First-principles data

- ordered Hf₀.₅Zr₀.₅O₂ (space group #7), Mg_Hf–Ti_Hf pair, -2 charge state, polar o-phase, Hf and Zr ordered on alternate (001) planes: r²SCAN (remark: such values missed their lab check) O 1s binding energy shift relative to defect-free bulk in the initial-state approximation (single atom 0.9 Å from the defect centre) -0.05 eV, O 1s binding energy shift relative to defect-free bulk in the initial-state approximation (single atom 2.1 Å from the defect centre) -0.63 eV, O 1s binding energy shift relative to defect-free bulk in the initial-state approximation (single atom 2.4 Å from the defect centre) -0.72 eV, O 1s binding energy shift relative to defect-free bulk in the initial-state approximation (single atom 2.5 Å from the defect centre) -0.09 eV, O 1s binding energy shift relative to defect-free bulk in the initial-state approximation (single atom 2.6 Å from the defect centre) -0.26 eV, O 1s binding energy shift relative to defect-free bulk in the initial-state approximation (single atom 2.8 Å from the defect centre) -0.56 eV